Computed values

formula & symmetry & case & method & calculated band gap [eV] \\
\hline
CuAgCl2 & P-4m2 & at 1 GPa & PBE0 & 2.78 \\